{"compound": "dissociative (e,2e) ionization of gas-phase Re(OH)3 to OH⁺ and neutral Re(OH)2", "method": "PBE0-D3(BJ)//ωB97X-D3(BJ)", "remark": "not checked against measurements; includes a large, rough spin-orbit shift; a ground state's spin is unsure", "minimum energy thermochemically required for the reaction at 0 K [eV]": 17.06}
{"compound": "wurtzite AlN with Be on 8.33% of the cation sites and Zr on 8.33% of the cation sites", "system": "stress-free, one quasi-random Al40Be4Zr4N48 cell", "method": "PBEsol", "piezoelectrically stiffened longitudinal sound velocity along the c axis [km s⁻¹]": 9.55}
{"compound": "Ti_Rh substitutional defect 0.8 Å beneath the Si-terminated MnP-type RhSi(011) surface", "system": "lattice parameters b < a < c", "method": "rev-vdW-DF2", "vertical position of Ti above the clean surface's outermost atoms [Å]": -0.54, "Ti displacement from the ideal lattice site [Å]": 0.27, "Ti–Si nearest-neighbour distance [Å]": 2.50, "Ti–Rh nearest-neighbour distance [Å]": 2.69, "Bader charge on Ti [e]": 1.25, "maximum atomic displacement d_max in the host [Å]": 0.27}
{"compound": "hcp Os (21-32) twin boundary", "method": "r2SCAN + Landauer transport", "remark": "this method missed its lab check", "specific resistance [fΩ m²]": 1.07, "mean electron reflectance [%]": 58.3, "Landauer conductance divided by cross-sectional area [×10¹⁵ S/m²]": 0.5437}
{"compound": "wurtzite AlN with Mg on 16.7% of the cation sites and Ta on 8.33% of the cation sites", "system": "stress-free, one quasi-random Al36Mg8Ta4N48 cell", "method": "PBEsol", "remark": "the same calculation in r2SCAN+rVV10 missed its lab check", "in-plane optical dielectric constant (perpendicular to c)": 4.98, "ε∞ parallel to c": 5.29}
{"compound": "silicon (Si)", "system": "Na interstitial defect paired with Ge on a lattice site, charge +1, atom: Si with 3 Si at 2.35 to 2.43 Å, 1 Ge at 2.48 Å and 1 Na at 2.79 Å, 2.5 Å from the defect", "method": "r2SCAN ΔSCF", "remark": "such values missed their lab check; one k-point can split like atoms by about 0.3 eV; the frozen core may make Si's shifts 10 to 20% too large", "Si 2p XPS chemical shift relative to the defect-free host [eV]": 0.40, "Si 2p initial-state CLS vs. defect-free bulk [eV]": 0.47, "final-state term of the Si 2p CLS (referenced to the defect-free bulk) [eV]": -0.07}
{"compound": "IGZO (InGaZnO4)", "space_group": "P2/m", "system": "Zn-on-Ga antisite, Ga and Zn ordered in rows, charge 0, spin 1/2, about Cs symmetry, nucleus: Zn with 5 O at 1.96 to 2.17 Å, 2.07 Å from the atom with the most spin, mean of 2 alike", "method": "HSE06", "remark": "the isotropic part lacks core polarization", "smallest-magnitude principal value of the ⁶⁷Zn hyperfine tensor [MHz]": -10.4, "⁶⁷Zn HFC tensor eigenvalue of intermediate magnitude [MHz]": -11.1, "largest-magnitude principal value of the ⁶⁷Zn hyperfine tensor [MHz]": -12.5}
{"compound": "GaAs", "space_group": "F-43m", "system": "in tension along [110], other stresses relaxed", "method": "RPBE", "true tensile stress at 30% strain [GPa]": 10.8, "true tensile stress at 32.5% strain [GPa]": 10.6}
{"compound": "a-InGaZnO (In:Ga:Zn = 1:1:2)", "system": "Zn atom (bonded to 5 O; 3.99 Å from the defect) at interstitial H (charge -1; as a hydroxyl; nearest metals Zn at 2.6 Å, Zn at 2.6 Å, Ga at 2.6 Å, Ga at 2.6 Å and In at 2.9 Å)", "method": "HSE06 on r2SCAN geometries", "remark": "such values missed their lab check; a learned potential made the glass; metals trap two of the electrons, and in HSE06 such forms are almost never as stable as charge +1; includes a lasting rearrangement of the glass", "⁶⁷Zn quadrupole coupling C_Q (eQV_zz/h) [MHz]": 23.1}
{"compound": "monoclinic ZrO2", "space_group": "P21/c", "system": "Si on Zr's site, charge +1, spin 1/2, about C1 symmetry", "method": "PBEsol on HSE06 geometries", "combined contribution of all oxygen atoms to the net spin magnetisation [electrons]": 1.03, "combined contribution of all silicon atoms to the net spin magnetisation [electrons]": 0.00, "combined contribution of all zirconium atoms to the net spin magnetisation [electrons]": -0.03}
{"compound": "Os3ScB4", "space_group": "Cmcm", "system": "r2SCAN-relaxed structure, a < c < b", "method": "HSE06", "average Fermi velocity [×10⁵ m/s]": 5.24}
{"compound": "amorphous SiO2 film surface with an areal OH density of 4.1/nm²", "system": "reaction O-H* + Ta(NtBu)(NMe2)3 → O-Ta(NHtBu)(NMe2)3* (Ta(NtBu)(NMe2)3 = (tert-butylimido)tris(dimethylamido)tantalum), 1.45 nm² of surface per supercell", "method": "r2SCAN+rVV10", "remark": "not checked against measurements; one patch of a glass that a learned potential made; the reference surface relaxed to a lower form; the slab has a lower form", "reaction energy from the separated reactants to the adsorbed products [eV]": -2.49}
{"compound": "cobalt monosilicide (CoSi)", "space_group": "P213", "system": "unsupported Ø 1.08 nm nanowire with [100] axial orientation, made, modeled as a periodic Co19Si19 cell of 38 atoms", "method": "r²SCAN", "remark": "magnetic here, unlike the bulk, perhaps spuriously; functionals differ widely on its moments", "maximum magnetic moment per atomic site [μ_B]": 1.22, "lowest site magnetic moment (largest moment taken as positive) [μ_B]": -0.79, "net total of the atom-resolved magnetic moments (38-atom cell) [μ_B]": 9.46}
{"compound": "clean (110) surface of tungsten", "system": "Mo(CO)6 adsorbed on a full inhibitor layer of 1,3-dimethylimidazol-2-ylidene (bound by IMe → C5H7N2* + ½ H2; 3.4 per nm²), 1.48 nm² of surface per supercell", "method": "transition-state theory on optB88-vdW//r2SCAN+rVV10", "remark": "not checked against measurements; with estimated vibrations", "Arrhenius activation energy of molecular desorption at 250 °C [eV]": 0.58, "base-10 logarithm of the rate constant for desorption of the intact molecule in s⁻¹ at 150 °C": 9.5, "base-10 logarithm of the rate constant for desorption of the intact molecule in s⁻¹ at 250 °C": 10.9, "base-10 logarithm of the rate constant for desorption of the intact molecule in s⁻¹ at 350 °C": 11.7}
{"compound": "elementary step SiClF* → SiF* + Cl* on the Si-terminated (011) surface of PtSi (axes b < a < c)", "method": "optB88-vdW//rev-vdW-DF2", "remark": "not checked against measurements", "ΔEr (each adsorbed species calculated separately) [eV]": -0.33}
{"compound": "Si2ON2", "space_group": "Cmc21", "system": "P on N's site", "method": "HSE06", "remark": "a charge may not be stable; a further charge may be stable", "lowest thermodynamically stable charge state [e]": -2}